DFT results

α-gallium(III) oxide, carbon interstitial (C_{i}), dopant-favourable growth limit, μ_C − μ_C(elemental) = 0 eV by r²SCAN with HSE06 band edges (remark: a lower state may be missing; an unsure finite-size correction; not checked against measurements) => energy of formation for net charge +4 with the electron chemical potential at the VBM -7.54 eV, formation energy ΔE_f with the Fermi level at the center of the bandgap 1.74 eV
clean Si(001)-2×1, band of the antisymmetric Si-H stretch of SiH3 bonded to Ge (2 modes per cell) at the reacting site after the step SiH4(g) → SiH3* + H* (at neighbouring atoms of two dimers in one row (bare Si and bare Ge)), 2.4 nm² cell by DFT (PBEsol) (remark: the product may have lower forms) => mean bond length ⟨r⟩ of the stretching bonds 1.497 angstrom
Ga5Ni [No. 140] by DFT (r2SCAN) => a-axis length 6.276 angstrom, unit-cell edge length c 9.598 angstrom
wurtzite GaN with Ca on 25% of the cation sites and Hf on 25% of the cation sites, stress-free, one quasi-random Ga24Ca12Hf12N48 cell by r²SCAN+rVV10 => average Bader charge per Ga atom 1.62 e, average Bader charge per Ca atom 1.46 e, average Bader charge per Hf atom 2.29 e, average Bader charge per N atom -1.75 e
Mo (molybdenum) [No. 229], Mo-site Au impurity at the edge dislocation (b = 1/2⟨111⟩), 1/2⟨111⟩(110) slip system, dislocation line along ⟨112⟩, one defect every 7.7 Å along the dislocation by RPBE on PBEsol geometries (remark: the same calculation in r2SCAN missed its lab check in other metals) => binding energy to the dislocation (positive = attractive) 1.08 eV
α-cristobalite SiO2(101) with 4.9 single silanols per nm², band of the rock of CH2 bonded to two C (mixed with the rock of CH3 bonded to C; one mode per cell) at the reacting site after the step O-H* + Ru(EtCp)(dmpd) → O-Ru(EtCp)* + Hdmpd (dmpd = 2,4-dimethylpentadienyl), 1.6 nm² cell by r²SCAN+rVV10 (remark: not checked against measurements; the product may have lower forms) => I_IR per cell (E ⊥ surface) 4.1 km/mol
Al3Ni5 [No. 65], hop of a host Al atom into an adjacent Al vacancy, 2b-to-4j atomic jump on the aluminum sublattice, length 2.78 Å, vector (0, -0.28, 0.5) in units of the cell vectors, axes chosen so that a < b by r²SCAN + a wind-force scattering model (remark: this method missed its lab check; the calculated sign isn't robust; its sign is often wrong in transition metals) => electron-wind coefficient K = Z*_wind ρ for current along the jump (negative for a push along the electron flow) 22 μΩ-cm, wind-force coefficient for electromigration, K = ρZ*_wind, with j ∥ b (negative = force in the direction of electron flow) 17 μΩ-cm, wind effective valence multiplied by resistivity, K, for current flow parallel to c (negative sign for a wind force along the electron flow) 27 μΩ-cm
the reaction CH3N(CH3)CH2CHCH2* → N(CH3)2* + CH2CHCH2* on Al-terminated θ-CuAl2(001) by harmonic transition-state theory on rev-vdW-DF2 (remark: this method missed its lab check on barriers) => log10(k_f/s⁻¹) at 200 °C 4.9, log10(k_f/s⁻¹) at 300 °C 6.5, log10(k_f/s⁻¹) at 400 °C 7.6, base-10 logarithm of the per-site reverse rate constant in s⁻¹ at 300 °C and unit coverages 0.1, base-10 logarithm of the reactive sticking coefficient at 300 °C 0.0
hydroxylated monoclinic HfO2(-111), with 2.3 terminal OH and 2.3 bridging OH per nm², reaction O-H* + MoF6 → O-MoF5* + HF (first ligand exchange), 1.31 nm² cell by r²SCAN+rVV10 (remark: not checked against measurements) => overall reaction energy at the best site found, separated reactants to separated products -2.19 eV
Ru (ruthenium metal) [No. 194], under [10-10] uniaxial tensile stress by DFT (r2SCAN) => lateral strain ε_lat normal to the plane containing the load axis and [-12-10] at 15% longitudinal tensile strain -3.9 %, lateral strain ε_lat normal to the plane containing the load axis and [-12-10] at 17.5% longitudinal tensile strain -5.0 %, lateral strain ε_lat normal to the plane containing the load axis and [-12-10] at 20% longitudinal tensile strain -6.2 %
bare W(110), tetrakis(dimethylamido)hafnium adsorbed on a full inhibitor layer of 1,2,4-triazole (bound by triazole → C2H3N3*; 2.7 per nm²), less one molecule per cell,, 1.48 nm² cell, gas at 10 Pa by transition-state theory on r²SCAN+rVV10 (remark: not checked against measurements; with estimated vibrations) => log10 of the equilibrium fractional coverage of the molecular (non-dissociated) precursor state at 250 °C, ignoring its reactions 0.0
gas-phase dissociative ionization e⁻ + IrCp(CO)(PF3) → IrCp(PF3) + CO⁺ + 2 e⁻ by B2GP-PLYP-D3(BJ)//ωB97X-D3(BJ) (remark: not checked against measurements; a ground state's spin is unsure) => minimum energy thermochemically required for the reaction at 0 K 17.38 eV
gas-phase ion-pair formation e⁻ + ZnEt(SH) → Zn(SH)⁻ + C2H5⁺ + e⁻ by PBE0-D3(BJ)//ωB97X-D3(BJ) (remark: not checked against measurements) => minimum energy thermochemically required for the reaction at 0 K 9.23 eV
InGaZnO4 (IGZO) [No. 10], substitutional iridium impurity at the gallium site (IrGa), Ga and Zn ordered in rows, charge +3, spin 1/2, about Cs symmetry, nucleus: In with 6 O at 2.15 to 2.23 Å, 4.87 Å from the atom with the most spin by PBEsol on HSE06 geometries (remark: the isotropic part lacks core polarization) => A_iso(¹¹⁵In) -12.8 MHz, anisotropic ¹¹⁵In hyperfine interaction constant b (A∥ = a + 2b) -0.35 MHz
an extra Li atom in fluorosilicate glass (SiOF) with 7% F, charge +1, Fermi level at mid-gap, mean over cells' lowest sites by DD-PBE0 on r²SCAN geometries (remark: not checked against measurements; the glass is a bond-switching model) => solution energy relative to an isolated Li atom -4.12 eV
WOF4 [I4] by r²SCAN+rVV10//rev-vdW-DF2 (remark: not checked against measurements; has imaginary modes) => formation free energy at 200 °C, harmonic approximation, from elemental solid W plus O2 and F2 gases at 1 and 1 bar respectively -2.479 eV per atom, formation free energy at 300 °C, harmonic approximation, from elemental solid W plus O2 and F2 gases at 1 and 1 bar respectively -2.415 eV per atom, formation free energy at 400 °C, harmonic approximation, from elemental solid W plus O2 and F2 gases at 1 and 1 bar respectively -2.351 eV per atom
SiH2CH3 on Si-terminated Mo5Si3(110) by r²SCAN+rVV10//rev-vdW-DF2 (remark: the same calculation in rev-vdW-DF2 missed its lab check) => ΔE_f (vs. CH4(g), SiH4(g), H2(g)) -1.21 eV
amorphous In-Ga-Zn oxide (In:Ga:Zn = 2:1:2), O atom (bonded to 1 In, 2 Ga and 1 Zn; to 2 Ga and 1 Zn without the defect; 3.84 Å from the defect) at an O vacancy (charge +2; the missing O was bonded to 2 In and 1 Zn; nearest metals In at 2.1 Å, In at 2.4 Å, Zn at 2.7 Å, Ga at 3.1 Å and Zn at 3.4 Å) by LAK on r²SCAN geometries (remark: such values missed their lab check; a learned potential made the glass) => ¹⁷O QCC (C_Q) 2.39 MHz
La2B3Br [No. 187], at the r2SCAN equilibrium geometry by hybrid DFT (HSE06) => Fermi velocity averaged over the Fermi surface 3.10 ×10⁵ m/s
gas-phase dissociative electron attachment e⁻ + EtC≡CEt → CH3CH2CCCH2CH2 + H⁻, parent molecule: 3-hexyne by B2GP-PLYP-D3(BJ)//ωB97X-D3(BJ) (remark: not checked against measurements) => minimum energy thermochemically required for the reaction at 0 K 3.73 eV
(111) surface of germanium with every outermost atom terminated by a single hydrogen atom, etch step (*Ge)SiHF2 + HF(g) → *GeH + SiHF3(g) (HF breaking the last Si-Ge back bond), A_cell = 1.25 nm² by transition-state theory on rev-vdW-DF2//r²SCAN+rVV10 (remark: r2SCAN+rVV10 missed its lab check on barriers) => common logarithm of the rate in s⁻¹ per empty site for crossing the barrier from the gas at 1 Torr and 25 °C -13.7, common logarithm of the rate in s⁻¹ per empty site for crossing the barrier from the gas at 1 Torr and 250 °C -6.7, common logarithm of the rate in s⁻¹ per empty site for crossing the barrier from the gas at 1 Torr and 600 °C -2.9, log base 10 of the per-second reaction rate constant of the adsorbed species at 25 °C -7.4, log base 10 of the per-second reaction rate constant of the adsorbed species at 250 °C 0.8
Cu at the coincidence interface of Ru(0001) with β-Si3N4(0001), solute coverage 1 atom per 1.58 nm², 25:3 coincidence cell, 30° rotation, Si3N4 strained 2.6% and 2.6% by DFT (r2SCAN) (remark: not checked against measurements; an idealized interface, with no sites tried inside the Si3N4) => min E_seg vs. substitutional solute in bulk Ru (E_seg < 0: segregation favored) -0.96 eV
the reaction SiOCH(CH2N(CH3)2)(CH3)* → dmap* + Si* on Cu(111), dmap: 1-dimethylamino-2-propoxide by r²SCAN+rVV10//rev-vdW-DF2 (remark: the same calculation in rev-vdW-DF2 missed its lab check) => E_TS − E_IS, with the adsorbed reactant as initial state 1.16 eV
the reaction Al(CH3)2F* → Al(CH3)2* + F* on Al-terminated Al3Ti(110) by harmonic transition-state theory on RPBE//rev-vdW-DF2 (remark: further bonds break past the saddle) => log10(k_f/s⁻¹) at 200 °C 6.5, log10(k_f/s⁻¹) at 300 °C 7.7, log10(k_f/s⁻¹) at 400 °C 8.5, base-10 logarithm of the per-site reverse rate constant in s⁻¹ at 300 °C and unit coverages 10.1, base-10 logarithm of the reactive sticking coefficient at 300 °C -5.3